Compound, Case, Functional, Remark, Total adsorption energy of the two co-adsorbed reactants (negative for exothermic adsorption) [eV], Overall reaction energy (isolated reactants to isolated products) [eV], Adsorbed product complex energy with respect to the isolated reactants [eV], Desorption energy E_des of the volatile product [eV]
H-covered Ge(110) with one adatom bound to each topmost Ge, "etch step (*Ge)(*GeH)GeF2 + HF(g) + HF(g) → (*GeH)GeF3 + *GeH + HF(g) (HF breaking the Ge-Ge back bond, with a second HF as the proton's relay; once the site has reacted with 1 HF), 1.36 nm² supercell", RPBE//r2SCAN+rVV10, not checked against measurements, -0.47, -0.59, -0.59, 0.00